Simulation summary

HSE06 predicts that TiZrO (P3m1) has a density of states N(E) averaged over approximately EF ± 0.4 eV of 0.270 states/eV per atom, a GH of 115.0 GPa, a Young's modulus E in the Hill approximation of 286.3 GPa, a c11 of 343.9 GPa, a c12 of 91.04 GPa and a c13 of 118.8 GPa.
rev-vdW-DF2 gives a neutral Y interstitial in Y3Pt4Ge4 (C2/m) (supercell size: 33 atoms) a density of states N(E) averaged over approximately EF ± 0.4 eV of 0.386 states/eV per atom.